Calculated properties

r²SCAN predicts that Ti₃Ga₂N in P4₁32 has an electrons per atom (filled shells, Ti 3d) of 2.8, a band centre from the Fermi level (filled shells, Ti 3d) of -1.69 eV, an electrons per atom (filled shells, Ga 4s) of 1.0, a band centre from the Fermi level (filled shells, Ga 4s) of -7.48 eV, an electrons per atom (filled shells, Ga 4p) of 2.5 and a band centre from the Fermi level (filled shells, Ga 4p) of -3.31 eV.